Within r2SCAN, the Ni$_{2}$Si/Si (110) metal-semiconductor junction, with interfacial Ga is found to have an interfacial energy of 0.98 J m⁻².

the Bi/ZnO (0001) metal-semiconductor junction was studied in r2SCAN, where its interfacial energy equals 1.02 J m⁻².

the Re$_{3}$B/6H-SiC (0001) metal-semiconductor junction was studied in r2SCAN, where its interfacial energy equals 2.63 J m⁻².

the Sn/AlAs (001) metal-semiconductor junction was studied in r2SCAN, where its interfacial energy equals 0.53 J m⁻².